First-principles data

Crystal  System  Theory  Remark  Number of broken back bonds in the cell
originally adsorbate-free Si(111) in the (2×2) adatom/rest-atom reconstruction, with 11.7 Br nm⁻² added by adsorption  1.53 nm² cell  r2SCAN+rVV10  a rebuilt layer, which a real surface needn't reach; this coverage is unstable against its neighbours, or a lower structure was missed  14